Calculated properties

NH2(a) → NH(a) + H(a) on the (110) face of CsCl-prototype RuSi terminated by both Ru and Si / optB88-vdW//rev-vdW-DF2 (remark: not checked against measurements) / reaction energy (each species adsorbed separately) 0.04 eV
isolated Cu adatom at an Bi-alloyed B-type step edge on Cu(111) (Bi in alternate edge sites) / r2SCAN+rVV10 (remark: this method missed its lab check on metal adatoms; the added element's arrangement is assumed; one such structure, met by chance) / adsorption energy from the free atom, once it has entered or rearranged the surface -4.018 eV